Simulation summary

Task: estimate the r2SCAN result for trigonal RbTlCr₂O₈ in P3̄.
Answer: electron effective mass in the ab plane 1.9 m0 and conduction-band effective mass along c 8.9 m0

Q: What does r²SCAN+rVV10 give for tetragonal Ag₂CdCl₄ in I4̄2m?
A: The electron effective mass in the ab plane is 0.37 m0 and the conduction-band effective mass along c is 0.38 m0.